{"compound": "SiGe (F-43m) at a substitutional Mn doping level of 3.7×10²⁰ cm⁻³ (Si-site dopant fraction x = 1.56%)", "system": "non-SOC calculation, ordered alloy host at its undoped r2SCAN lattice constants, periodic neutral impurity array", "method": "LAK on r2SCAN geometries", "remark": "not checked against measurements", "magnetic moment per dopant atom [μ_B]": 3, "site-projected magnetic moment of Mn [μ_B]": 3.75, "magnetic moment on the neighbours of Mn [μ_B]": -0.49}
{"compound": "WSe2 (2H polytype, P63/mmc) containing 6.7×10²⁰ Br atoms per cm³ on 2.08% of its Se lattice sites", "system": "layered crystal in bulk form, neutral dopant superlattice, r2SCAN+rVV10 cell parameters of the undoped host, SOC excluded", "method": "LAK on r2SCAN+rVV10 geometries", "remark": "not checked against measurements", "magnetic moment per dopant atom [μ_B]": 0.18, "site-projected magnetic moment of Br [μ_B]": 0.01, "magnetic moment on the neighbours of Br [μ_B]": 0.15}
{"compound": "α-phase Ga2O3 (R-3c) where Mo occupies 1.56% of the Ga sites, dopant density 6.5 × 10²⁰ cm⁻³", "system": "non-SOC calculation, ordered array of neutral impurities, host at its undoped r2SCAN lattice constants", "method": "r²SCAN", "remark": "not checked against measurements", "magnetic moment per dopant atom [μ_B]": 3, "site-projected magnetic moment of Mo [μ_B]": 2.48, "magnetic moment on the neighbours of Mo [μ_B]": 0.13}
{"compound": "GaP (F-43m) with Ge on 3.12% of the Ga sites (7.7×10²⁰ cm⁻³)", "system": "periodic array of neutral dopants, at the undoped r2SCAN lattice, no spin-orbit coupling", "method": "TASK on r2SCAN geometries", "remark": "not checked against measurements; its carriers are neither clearly free nor bound", "magnetic moment per dopant atom [μ_B]": 0.48, "site-projected magnetic moment of Ge [μ_B]": 0.09, "magnetic moment on the neighbours of Ge [μ_B]": 0.14}
{"compound": "V-doped 3C-SiC (F-43m) with 3.12% of the C sites substituted (1.5×10²¹ cm⁻³)", "system": "neutral impurities periodically arranged on sites of 3m symmetry, undoped crystal's r2SCAN cell dimensions, no spin-orbit interaction", "method": "TASK on r2SCAN geometries", "remark": "not checked against measurements", "magnetic moment per dopant atom [μ_B]": 3, "site-projected magnetic moment of V [μ_B]": 1.83, "magnetic moment on the neighbours of V [μ_B]": 0.03}
{"compound": "AlAs (F-43m) at a substitutional Ge doping level of 3.4×10²⁰ cm⁻³ (As-site dopant fraction x = 1.56%)", "system": "non-SOC calculation, ordered array of neutral impurities, host at its undoped r2SCAN lattice constants", "method": "TASK on r2SCAN geometries", "remark": "not checked against measurements; its carriers are neither clearly free nor bound", "magnetic moment per dopant atom [μ_B]": 0.44, "site-projected magnetic moment of Ge [μ_B]": 0.06, "magnetic moment on the neighbours of Ge [μ_B]": 0.03}
{"compound": "α-Ga2O3 (R-3c) with Ti/(Ti+Ga) = 6.25% (2.6×10²¹ cm⁻³)", "system": "neutral-dopant supercell, cell held at the pristine r2SCAN lattice, point symmetry 1 at the site, spin-orbit coupling omitted", "method": "r²SCAN", "remark": "not checked against measurements; another form is close in energy, and other methods may prefer it", "magnetic moment per dopant atom [μ_B]": 1, "site-projected magnetic moment of Ti [μ_B]": 0.87, "magnetic moment on the neighbours of Ti [μ_B]": -0.01}
{"compound": "SiGe (F-43m) with Mn on 6.25% of the Si sites (1.5×10²¹ cm⁻³)", "system": "ordered alloy, periodic array of neutral dopants, at the undoped r2SCAN lattice, no spin-orbit coupling", "method": "TASK on r2SCAN geometries", "remark": "not checked against measurements; its carriers are neither clearly free nor bound", "magnetic moment per dopant atom [μ_B]": 3.02, "site-projected magnetic moment of Mn [μ_B]": 3.94, "magnetic moment on the neighbours of Mn [μ_B]": -0.57}
{"compound": "Si3Ge (P-4m2) with Mn on 2.08% of the Si sites (7.5×10²⁰ cm⁻³)", "system": "ordered alloy, periodic array of neutral dopants, site beside 2 Si and 2 Ge, at the undoped r2SCAN lattice, site symmetry mm2, no spin-orbit coupling", "method": "r²SCAN", "remark": "not checked against measurements; another form is close in energy, and other methods may prefer it; its carriers are neither clearly free nor bound", "magnetic moment per dopant atom [μ_B]": 3, "site-projected magnetic moment of Mn [μ_B]": 3.60, "magnetic moment on the neighbours of Mn [μ_B]": -0.37}
{"compound": "HfS2, P-3m1 phase, with 11.1% of Hf replaced by Nb (1.7 × 10^21 cm^-3)", "system": "layered crystal in bulk form, neutral dopant superlattice, r2SCAN+rVV10 cell parameters of the undoped host, SOC excluded", "method": "TASK on r2SCAN+rVV10 geometries", "remark": "not checked against measurements; its carriers are neither clearly free nor bound", "magnetic moment per dopant atom [μ_B]": 1, "site-projected magnetic moment of Nb [μ_B]": 0.73, "magnetic moment on the neighbours of Nb [μ_B]": -0.08}
{"compound": "InAlP2 (P-4m2) with C on 6.25% of the In sites (6.8×10²⁰ cm⁻³)", "system": "ordered alloy, periodic array of neutral dopants, at the undoped r2SCAN lattice, site symmetry m, no spin-orbit coupling", "method": "TASK on r2SCAN geometries", "remark": "not checked against measurements; another form is close in energy, and other methods may prefer it", "magnetic moment per dopant atom [μ_B]": 1, "site-projected magnetic moment of C [μ_B]": 0.39, "magnetic moment on the neighbours of C [μ_B]": 0.02}
{"compound": "MoTe2 (2H polytype, P63/mmc) containing 4.1×10²⁰ V atoms per cm³ on 3.12% of its Mo lattice sites", "system": "bulk layered structure, periodic neutral dopants, host r2SCAN+rVV10 lattice, Wyckoff site symmetry -6m2", "method": "r2SCAN+rVV10", "remark": "not checked against measurements; the moment in the relaxation may come from a coarse k-mesh", "magnetic moment per dopant atom [μ_B]": 0.32}
{"compound": "HfS2, P-3m1 phase, with 5.56% of S replaced by Br (1.7 × 10^21 cm^-3)", "system": "layered crystal in bulk form, neutral dopant superlattice, r2SCAN+rVV10 cell parameters of the undoped host, SOC excluded", "method": "HSE06 on r2SCAN+rVV10 geometries", "remark": "not checked against measurements; unreliable, as the coarse k-mesh may polarize the carriers falsely", "magnetic moment per dopant atom [μ_B]": 0.89, "site-projected magnetic moment of Br [μ_B]": 0.00, "magnetic moment on the neighbours of Br [μ_B]": 0.20}
{"compound": "AlP (F-43m) with Ge on 3.12% of the Al sites (7.6×10²⁰ cm⁻³)", "system": "periodic array of neutral dopants, at the undoped r2SCAN lattice, no spin-orbit coupling", "method": "TASK on r2SCAN geometries", "remark": "not checked against measurements; dopant states pin the Fermi level, so the carrier count is an estimate", "magnetic moment per dopant atom [μ_B]": 0.75, "site-projected magnetic moment of Ge [μ_B]": 0.15, "magnetic moment on the neighbours of Ge [μ_B]": 0.16}
{"compound": "4H-SiC (P63mc) doped with cadmium to 3.0×10²¹ cm⁻³ (6.25% of the silicon sites)", "system": "periodic supercell, dopant charge state q = 0, h site next to 4 C, undoped r2SCAN cell parameters, site point group 3m, SOC not included", "method": "r²SCAN", "remark": "not checked against measurements; another form is close in energy, and other methods may prefer it", "magnetic moment per dopant atom [μ_B]": 0.32, "site-projected magnetic moment of Cd [μ_B]": 0.04, "magnetic moment on the neighbours of Cd [μ_B]": 0.16}
{"compound": "cubic BN (F-43m) with a 1.56% C fraction on the N sublattice (1.3×10²¹ cm⁻³)", "system": "neutral impurities periodically arranged on sites of 3m symmetry, undoped crystal's r2SCAN cell dimensions, no spin-orbit interaction", "method": "r²SCAN", "remark": "not checked against measurements; another form is close in energy, and other methods may prefer it", "magnetic moment per dopant atom [μ_B]": 1, "site-projected magnetic moment of C [μ_B]": 0.23, "magnetic moment on the neighbours of C [μ_B]": 0.10}